Calculations on a Sb-on-Ge substitution in CaMgGe (P4/nmm, no. 129) (1 in every 8 substituted) with TM (remark: doubtful: the moment doesn't fit the electron count, so bands are partly filled on this k-mesh) yield a net spin moment of the cell of 0.731 μB and a largest spin moment on one atom of 0.020 μB.

Calculations on a Hg-on-In substitution in Li₂AgInCl₆ (R3, no. 146) (1 in every 4 substituted) with r²SCAN+rVV10 yield a net spin moment of the cell of 1 μB and a largest spin moment on one atom of 0.144 μB.

With DFT (PBEsol), we obtain for a Ba-on-Cs substitution (site 1 of 2) in Cs₃RhF₆ (R3̄, no. 148) (1 in every 9 substituted) a net spin moment of the cell of 1 μB and a largest spin moment on one atom of 0.380 μB.

Calculations on neutral As on the Mn site (site 1 of 2) in LiMnAsO₅ (P1̄, no. 2) (32-atom supercell) with DFT (r2SCAN) yield a net spin moment of the cell of 4 μB and a largest spin moment on one atom of 3.216 μB.